DFT results

Formula & Symmetry & Theory & Average volume per atom [Å³/atom] \\
\hline
orthorhombic Mg$_{3}$Rh$_{2}$Au & Cmmm & AM05 & 15.3 \\